DFT results

PET-OMat-S+D3(BJ) (machine-learned potential) predicts that Hg4SeTe3 in Cm, no. 8 has a G_VRH of 11.12 GPa, a VRH-averaged elastic modulus E of 30.47 GPa, a largest normal-mode wavenumber at the simulation cell's Brillouin-zone center of 151.9 cm⁻¹, a Poisson's ratio ν_H in the Hill approximation of 0.370, a polycrystalline longitudinal sound velocity of 2.634 km s⁻¹ and a transverse wave speed c_T in a polycrystalline solid of 1.196 km s⁻¹.
GFN1-xTB (tight binding) predicts that SnSiGe2 in P-4m2, no. 115 has a G_VRH of 26.95 GPa, a VRH-averaged elastic modulus E of 71.93 GPa, an energy of mixing ΔE_mix (reference states: SiGe and SnGe, both in space group F-43m) of -32.04 meV per atom, a Poisson's ratio ν_H in the Hill approximation of 0.335, a polycrystalline longitudinal sound velocity of 4.750 km s⁻¹ and a transverse wave speed c_T in a polycrystalline solid of 2.369 km s⁻¹.
vdW-DF2 gives ScAlN2 in P4/mmm, no. 123 a G_VRH of 143.2 GPa, a VRH-averaged elastic modulus E of 340.2 GPa, an energy of mixing ΔE_mix (reference states: ScN and AlN, both in space group Fm-3m) of 163.8 meV per atom, a Poisson's ratio ν_H in the Hill approximation of 0.188, a polycrystalline longitudinal sound velocity of 9.844 km s⁻¹ and a transverse wave speed c_T in a polycrystalline solid of 6.102 km s⁻¹.
r²SCAN+D3(BJ) gives HgZnSeTe in R3m, no. 160 a G_VRH of 18.60 GPa, a VRH-averaged elastic modulus E of 49.85 GPa, an elastic stiffness c11 of 81.34 GPa, an elastic stiffness c12 of 38.61 GPa, an elastic stiffness c13 of 34.52 GPa and an elastic stiffness c33 of 90.76 GPa.